Calculated properties

Compound & Space group & System & Theory & Remark & Result \\
\hline
RhPt$_{4}$Cu$_{7}$ & P-3m1 & Ag on the Pt site (Ag$_\text{Pt}$) (site 1 of 2), 25% Ag substitution & DFT (PBEsol) & - & electronic density of states near the Fermi level (within about 0.4 eV) 0.521 states/eV per atom \\
Pd$_{14}$CuBi & Amm2 & neutral Cu-on-Pd antisite defect (Cu$_\text{Pd}$) (site 2 of 7), calculated in a cell of 32 atoms & optB86b-vdW & - & electronic density of states near the Fermi level (within about 0.4 eV) 1.289 states/eV per atom \\
GeSi$_{13}$C$_{2}$ & Cm & - & rSCAN & - & electronic density of states near the Fermi level (within about 0.4 eV) 0.082 states/eV per atom \\
Ti$_{5}$Si$_{3}$ & P6$_{3}$/mcm & Na on the Ti site (Na$_\text{Ti}$) (15-fold site), 1 out of 20 & v2-sregTM & - & electronic density of states near the Fermi level (within about 0.4 eV) 0.681 states/eV per atom \\
ZrGeSSe$_{3}$ & P1 & - & LDA (VWN) & - & electronic density of states near the Fermi level (within about 0.4 eV) 0.224 states/eV per atom \\
MgCu$_{4}$Bi & F-43m & Pt on the Cu site (Pt$_\text{Cu}$), 1 out of 16 & HSE06 hybrid DFT & - & electronic density of states near the Fermi level (within about 0.4 eV) 0.294 states/eV per atom \\
Sc$_{4}$HfN$_{4}$ & I4/m & Ta on the Hf site (Ta$_\text{Hf}$), 1 out of 4 & DFT (PBEsol) & - & electronic density of states near the Fermi level (within about 0.4 eV) 0.342 states/eV per atom \\
Ta$_{4}$CoSi & I422 & - & r2SCAN meta-GGA & - & electronic density of states near the Fermi level (within about 0.4 eV) 0.797 states/eV per atom \\
Ni$_{4}$CuAl$_{3}$ & P4/mmm & neutral Cu vacancy (V$_\text{Cu}$), calculated in a cell of 32 atoms & r2SCAN meta-GGA & - & electronic density of states near the Fermi level (within about 0.4 eV) 0.469 states/eV per atom \\
In$_{3}$LaY$_{2}$Ga$_{3}$ & Amm2 & - & SCAN & - & electronic density of states near the Fermi level (within about 0.4 eV) 0.532 states/eV per atom \\
YRuP & P-62m & - & DFT-LDA & - & electronic density of states near the Fermi level (within about 0.4 eV) 0.359 states/eV per atom \\
TbCu₄In & F4̄3m, No. 216 & Zn_{Cu}, 1 of 16 replaced & r2SCAN meta-GGA & - & electronic density of states near the Fermi level (within about 0.4 eV) 0.812 states/eV per atom; spin polarization P close to the Fermi level -65.41 %; total spin magnetic moment of the cell 24.4 μB; largest atomic spin magnetic moment 5.863 μB \\
Pt$_{7}$PdGe$_{2}$Si$_{6}$ & Pm & neutral Pt vacancy (V$_\text{Pt}$) (site 3 of 7), calculated in a cell of 32 atoms & r2SCAN+D3(BJ) & - & electronic density of states near the Fermi level (within about 0.4 eV) 0.229 states/eV per atom \\
Nb$_{4}$Mo$_{3}$Ru & Pmmm & - & r2SCAN meta-GGA & - & electronic density of states near the Fermi level (within about 0.4 eV) 0.565 states/eV per atom \\
Ti$_{2}$TaNbAl$_{12}$ & P4/mmm & Hg on the Al site (Hg$_\text{Al}$) (next to 8 Al and 4 Nb), 8.33% Hg substitution & DFT-LDA & - & electronic density of states near the Fermi level (within about 0.4 eV) 0.427 states/eV per atom \\
PdCu5Zn6 & Cmmm & neutral Zn vacancy (next to 6 Cu, 2 Pd and 4 Zn), 36-atom cell & DFT (PBEsol) & - & electronic density of states near the Fermi level (within about 0.4 eV) 0.301 states/eV per atom \\
Hf$_{2}$Zr$_{2}$C$_{3}$ & P-1 & - & vdW-DF3-opt1 & - & electronic density of states near the Fermi level (within about 0.4 eV) 0.345 states/eV per atom \\
NiAs-type TiSe & P6$_{3}$/mmc & - & r2SCAN+SOC & - & electronic density of states near the Fermi level (within about 0.4 eV) 0.671 states/eV per atom \\
Sc3Pd12Al & P4/mmm & Au substituting for Pd (site 2 of 5), 1 in 24 & r2SCAN+D3(BJ)-ATM & - & electronic density of states near the Fermi level (within about 0.4 eV) 0.592 states/eV per atom \\
Ti$_{2}$Rh$_{9}$Cu & P4/mmm & neutral H interstitial (H$_\text{i}$), calculated in a cell of 48 atoms & HSE06 hybrid DFT & - & electronic density of states near the Fermi level (within about 0.4 eV) 0.569 states/eV per atom \\
Nb$_{2}$IrPdSi$_{2}$ & Pmc2$_{1}$ & - & HSE06 hybrid DFT & - & electronic density of states near the Fermi level (within about 0.4 eV) 0.359 states/eV per atom \\
CaMgLaAg & P4mm & - & r2SCAN+SOC & - & electronic density of states near the Fermi level (within about 0.4 eV) 0.815 states/eV per atom \\
MnPd2Ga & P4/mmm & Zn substituting for Pd, 1 in 16 & DFT (PBEsol) & - & electronic density of states near the Fermi level (within about 0.4 eV) 0.527 states/eV per atom; spin polarization P close to the Fermi level -55.94 %; total spin magnetic moment of the cell 32.25 μB; largest atomic spin magnetic moment 3.797 μB \\
YSc$_{5}$Ga$_{2}$O$_{2}$ & Amm2 & - & TASK & - & electronic density of states near the Fermi level (within about 0.4 eV) 0.605 states/eV per atom \\
HfRuSb & F-43m & - & DFT (PBEsol) & - & electronic density of states near the Fermi level (within about 0.4 eV) 1.027 states/eV per atom \\
Co₂AuTe₄ & I4₁/amd, No. 141 & neutral Hᵢ, 28-atom simulation cell & DFT (PBEsol) & - & electronic density of states near the Fermi level (within about 0.4 eV) 0.410 states/eV per atom \\
NiOsAl4B4 & P4/m & - & DFT-LDA & - & electronic density of states near the Fermi level (within about 0.4 eV) 0.230 states/eV per atom \\
Sc$_{2}$LiGa$_{2}$ & P4/mbm & - & r2SCAN meta-GGA & - & electronic density of states near the Fermi level (within about 0.4 eV) 0.683 states/eV per atom \\
Mg₂Ir₅ZnB₂ & P4/mbm, No. 127 & Pt_{Ir} (14-fold site), 1 of 20 replaced & DFT (PBEsol) & - & electronic density of states near the Fermi level (within about 0.4 eV) 0.359 states/eV per atom \\
FePd6In & P4/mmm & - & WC & - & electronic density of states near the Fermi level (within about 0.4 eV) 0.754 states/eV per atom; spin polarization P close to the Fermi level -13.22 %; largest atomic spin magnetic moment 3.253 μB \\
Ba$_{2}$Mg$_{4}$In$_{3}$Ga & C222 & Sn on the In site (Sn$_\text{In}$) (4-fold site), 1 out of 9 & DFT (PBEsol) & - & electronic density of states near the Fermi level (within about 0.4 eV) 0.605 states/eV per atom \\
SrRhZnIn & R3m & neutral In-on-Rh antisite, 32-atom cell & r2SCAN meta-GGA & doubtful: the average over energy may be far from the value at the Fermi level itself, and can even change the other way & electronic density of states near the Fermi level (within about 0.4 eV) 0.531 states/eV per atom \\